Simulation summary

O transfer from adsorbed HCOOH to the surface, leaving adsorbed CHOH, on Ir(211) already bearing 1.6 MeCp ligands per square nanometer (A = 1.82 nm²) was studied in rev-vdW-DF2 (remark: this method missed its lab check on clean surfaces' barriers), where its E_TS − E_IS, with the adsorbed reactant as initial state equals 0.55 eV and its reverse barrier referenced to the products adsorbed separately equals 1.22 eV. the reaction Ni(dmap)2* → Ni(CH3N(CH3)CH2C(CH3)O)(dmap)* + H* on Al/Ni-terminated NiAl(110) precovered with 1.8 dmap per nm² (1.64 nm² cell, dmap: 1-dimethylamino-2-propoxide) was studied in RPBE//rev-vdW-DF2 (remark: the barrier may be too high, as the path starts above the reactants' lowest state; the layer rearranges into a higher form than its reference, and a lower one may exist; the search may have missed a lower arrangement of the layer; the reactant is unbound in this method, so this means little), where its E_TS − E_IS, with the adsorbed reactant as initial state equals 2.26 eV. cyclo[CH(SiH2)CHCHCHCH]* → cyclo[CH(SiH)CHCHCHCH]* + H* on the Mo/Si-terminated tetragonal MoSi2(110) surface was studied in r2SCAN+rVV10//rev-vdW-DF2 (remark: the same calculation in rev-vdW-DF2 missed its lab check), where its E_TS − E_IS, with the adsorbed reactant as initial state equals 0.30 eV. the reaction CH3N(CH)CH3* → N(CH3)2* + CH* on Al/Cu-terminated θ-CuAl2(101) was studied in r2SCAN+rVV10//rev-vdW-DF2 (remark: the same calculation in rev-vdW-DF2 missed its lab check), where its E_TS − E_IS, with the adsorbed reactant as initial state equals 0.89 eV.